First-principles data

crystal & symmetry & system & functional & slip vector length [Å] \\
\hline
PbS (lead(II) sulfide) & Fm$\bar{3}$m & slip by 1/6[$\bar{1}$$\bar{1}$2] on the (111) plane & DFT (r2SCAN) & 2.439 \\
AlIr & Pm$\bar{3}$m & slip on (110) with slip vector [001], under 2% tensile biaxial strain in the plane & DFT (r2SCAN) & 3.054 \\
Al2O3 & R-3c & slip by 1/3[2-1-10] on (01-12), between atomic planes 1.35 Å apart & DFT (r2SCAN) & 4.759 \\
CdS (cadmium sulphide) & P6$_{3}$mc & slip by 1/3[1$\bar{1}$00] on the (0001) plane, in the glide set, under 2% tensile biaxial strain in the plane & DFT (r2SCAN) & 2.452 \\
CoAl (cobalt aluminide) & Pm$\bar{3}$m & slip by 1/2[11$\bar{1}$] on the (112) plane & DFT (r2SCAN) & 2.445 \\
CdSe (cadmium selenide) & F$\bar{4}$3m & slip by 1/2[1$\bar{1}$0] on the (111) plane, in the shuffle set & DFT (r2SCAN) & 4.337 \\
Ge (germanium) & Fd$\bar{3}$m & slip by 1/6[11$\bar{2}$] on the (111) plane, in the glide set, with 2×10²⁰ free electrons per cm³ & DFT (r2SCAN) & 2.318 \\
ZnTe (zinc telluride) & F$\bar{4}$3m & slip by 1/6[11$\bar{2}$] on the (111) plane, in the glide set, with 10×10²⁰ free holes per cm³ & DFT (r2SCAN) & 2.496 \\
Be & P63/mmc & slip by 1/3[-12-10] on (10-11) & DFT (r2SCAN) & 2.262 \\
ZrN (zirconium nitride) & Fm$\bar{3}$m & slip by 1/2[1$\bar{1}$0] on the (110) plane, under 2% compressive biaxial strain in the plane & DFT (r2SCAN) & 3.178 \\
HfB$_{2}$ (hafnium diboride) & P6/mmm & slip on (11$\bar{2}$0) with slip vector [0001], between atomic planes 1.57 Å apart & DFT (r2SCAN) & 3.480 \\
W (tungsten) & Im$\bar{3}$m & slip on (110) with slip vector [001] & DFT (r2SCAN) & 3.169 \\
GaP (gallium phosphide) & F$\bar{4}$3m & slip by 1/2[1$\bar{1}$0] on the (111) plane, in the shuffle set, with 2×10²⁰ free holes per cm³ & DFT (r2SCAN) & 3.855 \\
Ru & P63/mmc & slip by 1/3[-12-10] on (10-10), under 3% tensile strain along the plane's normal, counting the work against that constant stress & DFT (r2SCAN) & 2.704 \\
InP & F-43m & slip by 1/2[1-10] on (111), in the shuffle set, with 2×10²⁰ free holes per cm³ & DFT (r2SCAN) & 4.177 \\
AlN (aluminum nitride) & P6$_{3}$mc & slip by 1/3[$\bar{1}$2$\bar{1}$0] on the (10$\bar{1}$0) plane, between atomic planes 1.79 Å apart, with 2×10²⁰ free holes per cm³ & DFT (r2SCAN) & 3.107 \\
HfN & Fm-3m & slip by 1/2[1-10] on (110), under 3% tensile strain along the plane's normal, counting the work against that constant stress & DFT (r2SCAN) & 3.200 \\
AlSb & F-43m & slip by 1/2[1-10] on (111), in the glide set & DFT (r2SCAN) & 4.368 \\
SiC (silicon carbide) & P6$_{3}$mc & slip by 1/3[1$\bar{1}$00] on the (0001) plane, 6H polytype, in the glide set, with 10×10²⁰ free holes per cm³ & DFT (r2SCAN) & 1.777 \\
ZnS (zinc sulphide) & P6$_{3}$mc & slip by 1/3[1$\bar{1}$00] on the (0001) plane, in the glide set & DFT (r2SCAN) & 2.198 \\
Pd (palladium) & Fm$\bar{3}$m & slip by 1/2[1$\bar{1}$0] on the (110) plane & DFT (r2SCAN) & 2.765 \\
PtGe (platinum monogermanide) & Pnma & slip on (010) with slip vector [001], between atomic planes 1.86 Å apart, axes b < a < c & DFT (r2SCAN) & 6.126 \\
TiSi (titanium monosilicide) & Pnma & slip on (010) with slip vector [001], between atomic planes 1.82 Å apart, axes b < c < a & DFT (r2SCAN) & 4.990 \\